Simulation summary

| Compound | Space group | Case | Theory | Electronic DOS in a window of about ±0.2 eV centered on the Fermi energy [states/eV per atom] |
|---|---|---|---|---|
| NbZrTa₂HfC₅ | Imm2 | (010) slab, film thickness 6.8 Å | DFT-r2SCAN | 0.208 |